Calculated properties

At the PBEsol level, a cubic AlSb(110) slab (space group F-43m, No. 216) (10.9 Å thin film) shows a VBM depth below vacuum of 4.87 eV. When it is measured, the ionisation energy is 5.22 eV (single crystal, (110) face, 2e+17 carriers per cm³, 300 K, p-type, photoemission threshold).
At the PBEsol level, a two-dimensional crystal of MoWS4 (remark: doubtful: the cell and its end members may not have kept one structure) shows an enthalpy of mixing from the two-dimensional end members MoS2 and WS2 of the same structure type of -2.092 meV per atom.
At the LDA level, tetragonal LiBeAs (space group P4/nmm, No. 129) shows a calculated maximum bandgap in the neighbourhood of the Fermi energy of 1.054 eV and a calculated HOMO-LUMO energy gap ΔEHL of 1.054 eV.
According to PW91, Hf2ZrC2N (space group P2/m) (remark: doubtful: it includes the strain energy of another functional's geometry) has an enthalpy of mixing ΔH_mix from the P2/m end members Hf2ZrN3 and Hf2ZrC3 of -56.91 meV per atom.
According to PBEsol, trigonal Cu2InGaO4 (space group P-3m1, No. 164) has a lattice constant a of 3.137 Å and a unit-cell edge length c of 11.54 Å.
At the PBEsol level, a trigonal TaSiC2(11-20) slab (space group P3m1, No. 156) (6.4 Å thin film) shows a DOS within ~0.2 eV of EF of 0.280 states/eV per atom.
According to r2SCAN, monoclinic Sc3In2N5 (space group C2/m, No. 12) (remark: without LO-TO splitting) has an ω_max(Γ) of 594 cm^-1.
At the r2SCAN level, substitutional F on the O site in alpha-quartz SiO2 (space group P3221, No. 154) (1 out of 18) shows a calculated maximum bandgap in the neighbourhood of the Fermi energy of 2.620 eV and a calculated HOMO-LUMO energy gap ΔEHL of 2.416 eV. Experimentally, undoped SiO2 (quartz, P3121) has a band gap of 9.0 eV (approximate).
According to PBEsol+D3(BJ), substitutional B on the C site in monoclinic Si2CO6 (space group C2, No. 5) (doped with 25% boron) has a calculated maximum bandgap in the neighbourhood of the Fermi energy of 6.079 eV and a calculated HOMO-LUMO energy gap ΔEHL of 0.000 eV.
At the PBEsol level, InGa2P2As (space group P3m1) shows an arithmetic mean of the Voigt and Reuss shear moduli of 41.14 GPa, an E_VRH of 103.7 GPa, a c11 of 132.6 GPa and a c12 of 44.02 GPa.
According to HSE06@PBE, the (11-20) surface of Na2ClBr (space group R-3m) (4.0 Å film) has a VBM depth below vacuum of 7.14 eV.
At the optB86b-vdW level, orthorhombic Bi2Se3 (space group Pnma, No. 62) shows a calculated energy gap of 0.92 eV. In the lab, Bi2Se3 (R-3m) shows a band gap of 0.3 eV (298 K).
At the PBEsol level, a (001) film of HfC (about 12 Å thick) shows a WF of 4.27 eV.
According to SevenNet-0 (machine-learned potential), orthorhombic Ga2AlAs2Sb (space group Imm2, No. 44) has a bulk modulus of 52 GPa.
According to PBEsol, trigonal GaAlAs2 (space group P3m1, No. 156) has a lattice constant a of 4.001 Å, a unit-cell edge length c of 6.577 Å, a density ρ of 4.489 g/cm3, a mean nearest-neighbor separation of 2.453 Å and an As–neighbour distance averaged over the 4 closest atoms of 2.456 Å.
At the PBE level, a neutral La vacancy in LaP5 (space group P21/m) (36-atom cell) shows a calculated HOMO-LUMO energy gap ΔEHL of 0.000 eV.
According to PBE, a rhombohedral PtCoSi4(11-20) slab (space group R-3m, No. 166) (3.9 Å thin film) has a DOS within ~0.2 eV of EF of 0.429 states/eV per atom.
At the PET-OMAD-S (machine-learned potential) level, orthorhombic Ru2Si (space group Pnma, No. 62) shows a formation energy of -0.43 eV atom⁻¹.
At the PBEsol level, substitutional Sr on the Th site in cubic ThPt2 (space group Fd-3m, No. 227) (1 out of 8) shows a DOS within ~0.4 eV of EF of 0.682 states/eV per atom.
According to PBE, the (111) surface of PtIn2 (space group Fm-3m) (18.7 Å film) has a DOS within ~0.2 eV of EF of 0.453 states/eV per atom.
At the PBEsol level, orthorhombic NbW2MoSi8 (space group Cmmm, No. 65) (remark: doubtful: the average over energy may be far from the value at the Fermi level itself, and can even change the other way) shows a DOS within ~0.4 eV of EF of 0.235 states/eV per atom.
At the LDA level, a hexagonal Ti3Ag(0001) slab (space group P63/mmc, No. 194) (4.8 Å thin film) shows a calculated energy gap of 0.00 eV.
According to MACE-MPA-0 (machine-learned potential), a tetragonal CaMnSi(100) slab (space group P4/nmm, No. 129) (7.9 Å thin film) has a surface energy of 1.06 J m⁻².
According to PET-MAD-S 1.6 (machine-learned potential), a neutral Zr vacancy in monoclinic ZrTaSe2Te2 (space group P2/m, No. 10) (24-atom supercell, elemental reference states) has a formation enthalpy of 4.02 eV.